[PBE] Ge7Si (space group R3), neutral Ge vacancy (site 2 of 3), 32-atom cell: density of states within about 0.4 eV of the Fermi energy = 0.220 states/eV per atom